compound & space group & theory & single-crystal elastic constant C33 [GPa] & single-crystal elastic constant C44 [GPa] & Poisson's ratio (Voigt–Reuss–Hill average) & longitudinal sound velocity v$_{l}$ (polycrystalline) [km s⁻¹] & polycrystalline shear wave velocity [km s⁻¹] & elastic Debye temperature θ$_{D}$ [K] \\
\hline
tetragonal V$_{8}$N & P4$_{2}$/mnm, #136 & PBEsol & 354.4 & 57.69 & 0.353 & 6.984 & 3.327 & 485.0 \\
rhombohedral Mg$_{2}$RhAl$_{3}$ & R-3m, #166 & HSE03 & 224.7 & 65.99 & 0.233 & 6.878 & 4.057 & 523.5 \\
zircon lutetium orthovanadate & - & HSE06 & 328.6 & 50.85 & 0.327 & 5.978 & 3.033 & 431.6 \\
tetragonal ScZr$_{4}$TiGe$_{4}$ & P4/m, #83 & r2SCAN & 209.8 & 104.2 & 0.234 & 6.009 & 3.542 & 437.8 \\